Computed values

crystal	symmetry	theory	result
orthorhombic C<sub>5</sub>H<sub>4</sub>O<sub>3</sub>	P2<sub>1</sub>2<sub>1</sub>2<sub>1</sub>	r²SCAN+rVV10 shifted to the HSE06 gap	n<sub>a</sub>(589 nm) 1.71; n<sub>b</sub>(589 nm) 1.64; refractive index n<sub>c</sub> at 589 nm 1.73
orthorhombic CrO<sub>41</sub>V<sub>16</sub>	Pmm2	r²SCAN+U+rVV10 shifted to the HSE06 gap	n<sub>a</sub>(589 nm) 2.52; n<sub>b</sub>(589 nm) 2.33; refractive index n<sub>c</sub> at 589 nm 2.47
monoclinic AuBr<sub>2</sub>Cl<sub>2</sub>K	C2/c	r²SCAN+rVV10 shifted to the HSE06 gap	n(589 nm) for E ⊥ bc 2.30; refractive index n<sub>c</sub> at 589 nm 2.55; n<sub>b</sub>(589 nm) 2.90
rhombohedral potassium hexafluoroarsenate(V)	R-3m	r²SCAN shifted to the HSE06 gap	ordinary refractive index at 589 nm 1.41; refractive index n<sub>c</sub> at 589 nm 1.42
Ba6N3I2Cl	P-3m1	r²SCAN+rVV10 shifted to the HSE06 gap	ordinary refractive index at 589 nm 2.45; refractive index n<sub>c</sub> at 589 nm 2.47
tetragonal F<sub>8</sub>FrTc	P4/nmm	r²SCAN shifted to the HSE06 gap with spin–orbit coupling	ordinary refractive index at 589 nm 1.85; refractive index n<sub>c</sub> at 589 nm 1.82
hexagonal AgCa<sub>3</sub>F<sub>20</sub>Hf<sub>3</sub>	P6<sub>3</sub>/m	r²SCAN shifted to the HSE06 gap	ordinary refractive index at 589 nm 1.48; refractive index n<sub>c</sub> at 589 nm 2.11
rhombohedral LuNaPo<sub>2</sub>	R-3m	r²SCAN shifted to the HSE06 gap with spin–orbit coupling	ordinary refractive index at 589 nm 4.22; refractive index n<sub>c</sub> at 589 nm 3.51
triclinic C<sub>12</sub>H<sub>10</sub>F<sub>3</sub>N<sub>3</sub>O	P-1	r²SCAN+rVV10 shifted to the HSE06 gap	n<sub>a</sub>(589 nm) 1.57; RI at 589 nm (vibration direction 44° from b) 1.77; n at 589 nm along the indicatrix axis 21° from the crystallographic c axis 1.79
trigonal Cl<sub>6</sub>CsScSn	P312	r²SCAN+rVV10 shifted to the HSE06 gap	ordinary refractive index at 589 nm 1.85; refractive index n<sub>c</sub> at 589 nm 1.76
rhombohedral AuScSe<sub>2</sub>	R-3m	r²SCAN+rVV10 shifted to the HSE06 gap	ordinary refractive index at 589 nm 2.94; refractive index n<sub>c</sub> at 589 nm 3.28
TlAgCoBr4	I-4	r²SCAN+U+rVV10 shifted to the HSE06 gap	ordinary refractive index at 589 nm 2.08; refractive index n<sub>c</sub> at 589 nm 1.94
monoclinic CaCuO<sub>3</sub>Sr	C2/m	r²SCAN shifted to the HSE06 gap	refractive index n<sub>c</sub> at 589 nm 1.88; n(589 nm) for E ⊥ bc 2.03; n<sub>b</sub>(589 nm) 2.74
tetragonal magnesium metastannate	I4/mcm	r²SCAN shifted to the HSE06 gap	ordinary refractive index at 589 nm 1.93; refractive index n<sub>c</sub> at 589 nm 1.91
triclinic C<sub>13</sub>H<sub>15</sub>IO<sub>4</sub>	P1	r²SCAN+rVV10 shifted to the HSE06 gap	RI at 589 nm (vibration direction 46° from b) 1.69; 589 nm refractive index along an indicatrix axis inclined at 3° to a 1.75; n at 589 nm along the indicatrix axis 44° from the crystallographic c axis 1.83
orthorhombic CsGdSe<sub>2</sub>TeZn	Cmcm	r²SCAN+rVV10 shifted to the HSE06 gap	n<sub>a</sub>(589 nm) 2.55; n<sub>b</sub>(589 nm) 2.36; refractive index n<sub>c</sub> at 589 nm 2.56
triclinic C<sub>13</sub>H<sub>22</sub>SSi<sub>2</sub>	P-1	r²SCAN+rVV10 shifted to the HSE06 gap	589 nm refractive index along an indicatrix axis inclined at 23° to a 1.59; RI at 589 nm (vibration direction 36° from b) 1.72; n at 589 nm along the indicatrix axis 20° from the crystallographic c axis 2.24
La3AlSe6	Cmc21	r²SCAN+rVV10 shifted to the HSE06 gap	n<sub>a</sub>(589 nm) 2.72; n<sub>b</sub>(589 nm) 2.64; refractive index n<sub>c</sub> at 589 nm 2.71
monoclinic Au<sub>2</sub>F<sub>7</sub>Rb	C2/c	r²SCAN shifted to the HSE06 gap	principal refractive index at 589 nm (axis nearly normal to the ab plane) 1.54; n<sub>b</sub>(589 nm) 1.69; 589 nm refractive index along an indicatrix axis inclined at 6° to a 1.75
NaNi(SO4)F	C2/c	r²SCAN+U shifted to the HSE06 gap	589 nm refractive index along an indicatrix axis inclined at 10° to a 1.61; n at 589 nm along the indicatrix axis 35° from the crystallographic c axis 1.63; n<sub>b</sub>(589 nm) 1.64
monoclinic Cl<sub>2</sub>I<sub>4</sub>In<sub>2</sub>U	C2/m	r²SCAN+rVV10 shifted to the HSE06 gap	index of refraction at 589 nm for light polarized perpendicular to the ab-plane 2.22; n<sub>a</sub>(589 nm) 2.29; n<sub>b</sub>(589 nm) 2.30
α-dibismuth trimolybdenum dodecaoxide	-	r²SCAN shifted to the HSE06 gap	n<sub>b</sub>(589 nm) 2.32; index of refraction at 589 nm for light polarized perpendicular to the ab-plane 2.41; n<sub>a</sub>(589 nm) 2.47
trigonal Bi<sub>2</sub>Pb<sub>2</sub>S<sub>3</sub>Se<sub>2</sub>	P-3m1	r²SCAN+rVV10 shifted to the HSE06 gap	ordinary refractive index at 589 nm 4.83; refractive index n<sub>c</sub> at 589 nm 4.36
ErO2ScTe	#11	r²SCAN shifted to the HSE06 gap	n(589 nm) for E ⊥ bc 2.51; n<sub>b</sub>(589 nm) 2.55; refractive index n<sub>c</sub> at 589 nm 2.72